{"compound": "α-cristobalite SiO2(101) with 4.9 single silanols per nm²", "system": "gain peak (mostly the bend of CH bonded to two C and Hf) in the infrared difference spectrum (after less before, reacting groups only, field normal to the surface, 20 cm-1 line width) of the step O-H* + HfCp2Me2 → O-Hf(C5H5)2Me* + CH4, 1.6 nm² cell", "method": "r2SCAN+rVV10", "remark": "not checked against measurements; the product may have lower forms", "infrared intensity gained (per cell, as that of one line of the same height) [km/mol]": 3.2}
{"compound": "ZB ZnS(110) at a coverage of 1 H2S per top-layer Zn (2/3 as H2S*, 1/3 as SH* + H*)", "system": "gain peak (mostly the S-H stretch of hydrogen-bonded SH2 bonded to Zn; the higher in wavenumber of 2 such) in the infrared difference spectrum (after less before, reacting groups only, field normal to the surface, 20 cm-1 line width) of the step S-H* + MoO2Cl2 → S-MoO2Cl* + HCl, 1.2 nm² surface cell", "method": "r2SCAN+rVV10", "remark": "not checked against measurements; the product may have lower forms", "infrared intensity gained (per cell, as that of one line of the same height) [km/mol]": 10}